{"formula": "Si2TaGeO8", "sg": "#25", "xc": "PBE", "N(E) within ~0.4 eV of EF [states/eV per atom]": 0.165}
{"formula": "Hf-Au compound Hf3Au4", "sg": "#148", "xc": "optB86b-vdW", "N(E) within ~0.4 eV of EF [states/eV per atom]": 0.826}